Calculated properties

Task: estimate the DFT-HSE06 result for substitutional arsenic on the nitrogen site ($\mathrm{As_{N}}$) (site 2 of 3) in tetragonal ordered In$_{0.4}$Ga$_{0.6}$N (I-4m2) (1 in 25) (remark: doubtful: it includes the strain energy of another functional's geometry).
Answer: ΔE$_{sub}$ 1.80 eV

Q: What does DFT-PBEsol give for Cu substituting for Ag in Mg3Ag2Ga9 (C2/m) (1 in 4)?
A: The ΔE$_{sub}$ is -0.10 eV.